DFT results

When a pair made of Ti replacing Hf and a H interstitial in monoclinic HfO2 (net spin 0 μB at charge +1 and 1 μB at charge 0, in a metastable form at charge +1) is calculated with HSE06 (remark: such values missed their lab check), the emission width at 0 K (electron capture at charge +1) is 0.58 eV.

When Au on Si's site next to interstitial C in diamond cubic Si (space group Fd-3m) (net spin 1 μB at charge 0 and 0 μB at charge -1) is calculated with r2SCAN (remark: the spin is unsure; the same atoms are lower as another defect; may be a broken-symmetry spin state; such values missed their lab check), the emission width at 0 K (electron capture at charge 0) is 0.09 eV and the emission width at 0 K (hole capture at charge -1) is 0.08 eV.

We ran HSE06 on a pair made of Mg replacing Si and a C interstitial in 4H-SiC (on the quasi-cubic site of Si, net spin 0 μB at charge 0 and 1 μB at charge -1) (remark: such values missed their lab check) and found that its emission width at 0 K (hole capture at charge -1) is 0.37 eV.

We ran HISS on a pair made of Si replacing Al and a N-site vacancy in AlN (net spin 1 μB at charge +1 and 0 μB at charge 0) (remark: such values missed their lab check) and found that its emission width at 0 K (electron capture at charge +1) is 0.54 eV and its emission width at 0 K (hole capture at charge 0) is 0.56 eV.

When Hg replacing Mg in MgO (net spin 2 μB at charge +2 and 1 μB at charge +1) is calculated with HSE06 (remark: such values missed their lab check), the emission width at 0 K (electron capture at charge +2) is 0.66 eV.

We ran HISS on Os replacing Ti in rutile TiO2 (space group P42/mnm, No. 136) (net spin 1 μB at charge +3 and 2 μB at charge +2) (remark: depends on the cell's size; such values missed their lab check) and found that its emission width at 0 K (electron capture at charge +3) is 0.50 eV.

When Te on O's site in wurtzite ZnO (space group P63mc) (net spin 1 μB at charge +1 and 0 μB at charge 0) is calculated with DD-r2SCAN (remark: such values missed their lab check), the emission width at 0 K (electron capture at charge +1) is 0.38 eV and the emission width at 0 K (hole capture at charge 0) is 0.35 eV.

We ran HISS on Re replacing Cd in CdTe (net spin 4 μB at charge +1 and 5 μB at charge 0, in a metastable form at charge +1) (remark: such values missed their lab check) and found that its emission width at 0 K (electron capture at charge +1) is 0.14 eV and its emission width at 0 K (hole capture at charge 0) is 0.11 eV.